Computed values

Li5HF4 in R-3m / PET-MAD-S 1.6 (machine-learned potential) / bulk modulus: 63 GPa
hexagonal diamond Si / PET-OMAD-S (machine-learned potential) / bulk modulus: 85 GPa; vs experimental value: Si (Fd-3m): bulk modulus = 98.8 GPa (300 K)
Y4Te3S4 in C2/m / LDA / bulk modulus: 62 GPa
Mn2PdGe in P4/mmm / PET-OMat-S (machine-learned potential) / bulk modulus: 99 GPa
ZnBi2ZrO6 in R3 / PBEsol / bulk modulus: 99 GPa
VPd2Cu in P4/mmm / PBEsol / bulk modulus: 200 GPa
Ba2IrZnN in P4/mmm / MACE-MPA-0 (machine-learned potential) / bulk modulus: 41 GPa
YCuSSe in Cmm2 / PBEsol / bulk modulus: 73 GPa
GaAl5P6 in C222 / PET-OMAD-S (machine-learned potential) / bulk modulus: 82 GPa
AuCdAlTe3 in Cm / GAM / bulk modulus: 25 GPa
AlSiO3 in P-31m / MACE-MPA-0+D3(BJ) (machine-learned potential) / bulk modulus: 141 GPa
Hf3TaCN3 in P4/mmm / MACE-MPA-0 (machine-learned potential) / bulk modulus: 309 GPa